## low-density a-InGaZnO4 model with ρ = 5.53 g·cm⁻³, O atom (bonded to 2 In and 1 Ga at 1.83 to 2.11 Å), sample 7, generated by quenching, no defect introduced
LAK on r²SCAN geometries results
remark: such values missed their lab check; a learned potential made the glass
C_Q(¹⁷O): 4.31 MHz

## amorphous In-Ga-Zn-O (In:Ga:Zn = 5:1:6), O atom (bonded to 4 In; 2.60 Å from the defect) at an O vacancy holding one H (charge +1; as H on metal; the missing O was bonded to 4 In; nearest metals In at 1.9 Å, In at 2.3 Å, In at 2.3 Å, In at 2.4 Å and In at 3.8 Å)
DFT (r2SCAN) results
remark: such values missed their lab check; a learned potential made the glass
C_Q(¹⁷O): 2.85 MHz
η (EFG): 0.67

## amorphous In-Ga-Zn-O (In:Ga:Zn = 1:3:2), O atom (bonded to 2 Ga and 1 Zn; 2.69 Å from the defect) at an O vacancy (charge 0; the missing O was bonded to 1 In, 1 Ga and 1 Zn; nearest metals Zn at 1.7 Å, In at 2.0 Å, Ga at 2.6 Å, Zn at 3.2 Å and Ga at 3.6 Å)
DFT (r2SCAN) results
remark: such values missed their lab check; a learned potential made the glass; the sign means little, as η is near 1
C_Q(¹⁷O): -5.95 MHz
η (EFG): 0.94

## amorphous In-Ga-Zn oxide (In:Ga:Zn = 3:1:1), O atom (bonded to 3 In and 1 Ga at 1.85 to 2.43 Å), defect-free, quenched sample 1
LAK on r²SCAN geometries results
remark: such values missed their lab check; a learned potential made the glass
C_Q(¹⁷O): 2.89 MHz

## amorphous Ga-Zn-O with Ga:Zn = 1:5, O atom (bonded to 3 Zn; 1.78 Å from the defect) at interstitial H (charge -1; as a hydroxyl; nearest metals Zn at 2.4 Å, Zn at 2.4 Å, Zn at 2.6 Å, Zn at 2.6 Å and Zn at 2.7 Å)
HSE06 on r²SCAN geometries results
remark: such values missed their lab check; a learned potential made the glass; metals trap two of the electrons, and in HSE06 such forms are almost never as stable as charge +1; includes a lasting rearrangement of the glass
C_Q(¹⁷O): 4.49 MHz

## amorphous In-Ga-Zn oxide (In:Ga:Zn = 4:1:1), O atom (bonded to 3 In and 1 Ga at 1.98 to 2.29 Å), defect-free, quenched sample 4
LAK on r²SCAN geometries results
remark: such values missed their lab check; a learned potential made the glass
C_Q(¹⁷O): -1.60 MHz

## amorphous Ga2O3, O atom (bonded to 3 Ga; 2.62 Å from the defect) at interstitial H (charge -1; as a hydroxyl; nearest metals Ga at 2.4 Å, Ga at 2.5 Å, Ga at 2.5 Å, Ga at 2.6 Å and Ga at 2.7 Å)
HSE06 on r²SCAN geometries results
remark: such values missed their lab check; a learned potential made the glass; metals trap two of the electrons, and in HSE06 such forms are almost never as stable as charge +1; includes a lasting rearrangement of the glass
C_Q(¹⁷O): 4.64 MHz

## amorphous In-Ga-Zn-O (In:Ga:Zn = 1:2:1), O atom (bonded to 1 In, 2 Ga and 1 Zn; 3.74 Å from the defect) at interstitial H (charge +1; as a hydroxyl; nearest metals Zn at 2.5 Å, Zn at 2.5 Å, Zn at 2.5 Å, Ga at 3.2 Å and Ga at 3.2 Å)
DFT (r2SCAN) results
remark: such values missed their lab check; a learned potential made the glass
C_Q(¹⁷O): 1.25 MHz
η (EFG): 0.51

## amorphous In-Ga-Zn oxide (In:Ga:Zn = 10:1:1), O atom (bonded to 4 In; 3.37 Å from the defect) at an O vacancy (charge 0; the missing O was bonded to 2 In and 1 Zn; nearest metals In at 1.7 Å, In at 1.9 Å, Zn at 2.1 Å, In at 3.4 Å and In at 3.5 Å)
LAK on r²SCAN geometries results
remark: such values missed their lab check; a learned potential made the glass; it may ionize in a larger cell
C_Q(¹⁷O): 1.95 MHz

## amorphous In-Ga-Zn-O (In:Ga:Zn = 3:1:2), O atom (bonded to 2 In and 1 Ga; 3.59 Å from the defect) at interstitial H (charge +1; as a hydroxyl; nearest metals In at 2.5 Å, Zn at 2.5 Å, Zn at 2.5 Å, Ga at 2.7 Å and Ga at 3.0 Å)
HSE06 on r²SCAN geometries results
remark: such values missed their lab check; a learned potential made the glass
C_Q(¹⁷O): 6.13 MHz

## amorphous In-Zn-O with In:Zn = 1:1, O atom (bonded to 3 In and 1 Zn; 3.94 Å from the defect) at an O vacancy (charge +2; the missing O was bonded to 2 In and 2 Zn; nearest metals Zn at 2.3 Å, In at 2.5 Å, In at 2.7 Å, Zn at 3.1 Å and Zn at 3.2 Å)
HSE06 on r²SCAN geometries results
remark: such values missed their lab check; a learned potential made the glass
C_Q(¹⁷O): 3.09 MHz

## amorphous In-Ga-Zn-O (In:Ga:Zn = 2:2:1), O atom (bonded to 2 In and 1 Ga at 1.84 to 2.17 Å), sample 4, generated by quenching, no defect introduced
HSE06 on r²SCAN geometries results
remark: such values missed their lab check; a learned potential made the glass
C_Q(¹⁷O): 4.59 MHz

## amorphous In-Ga-Zn-O (In:Ga:Zn = 4:2:3), O atom (bonded to 1 In and 2 Ga at 1.86 to 2.18 Å), sample 3, generated by quenching, no defect introduced
HSE06 on r²SCAN geometries results
remark: such values missed their lab check; a learned potential made the glass
C_Q(¹⁷O): 5.18 MHz

## amorphous In-Ga oxide (In:Ga = 3:1), O atom (bonded to 2 In and 1 Ga; to 3 In and 1 Ga without the defect; 2.91 Å from the defect) at an O vacancy (charge +2; the missing O was bonded to 3 In; nearest metals In at 2.3 Å, In at 2.4 Å, In at 2.5 Å, In at 2.8 Å and Ga at 3.7 Å)
LAK on r²SCAN geometries results
remark: such values missed their lab check; a learned potential made the glass
C_Q(¹⁷O): 4.10 MHz

## amorphous In-Ga-Zn oxide (In:Ga:Zn = 3:2:1), O atom (neighbours Ga at 1.89 Å (which has 4 O), In at 2.10 Å (5 O), In at 2.13 Å (4 O); 2.52 Å from the defect) at interstitial H (charge -1; as H on metal; nearest metals Zn at 1.8 Å, In at 1.9 Å, Ga at 2.9 Å, Zn at 3.1 Å and In at 3.1 Å)
DFT (r2SCAN) results
remark: such values missed their lab check; a learned potential made the glass; usually not the lowest form at this charge
C_Q(¹⁷O): 5.90 MHz
η (EFG): 0.28

## amorphous In-Ga-Zn-O (In:Ga:Zn = 2:1:2), O atom (bonded to 1 In, 1 Ga and 2 Zn; to 1 In, 1 Ga and 1 Zn without the defect; 3.46 Å from the defect) at an O vacancy holding one H (charge +1; as H on metal; the missing O was bonded to 1 In and 2 Ga; nearest metals Ga at 2.1 Å, Ga at 2.4 Å, In at 2.7 Å, Zn at 3.2 Å and Zn at 3.2 Å)
LAK on r²SCAN geometries results
remark: such values missed their lab check; a learned potential made the glass
C_Q(¹⁷O): 4.36 MHz